Calculated properties

Cs2IBr (P4/mmm, #123) by DFT-PBE → ΔH_mix relative to CsBr (Pm-3m) and CsI (Pm-3m) 17.17 meV/atom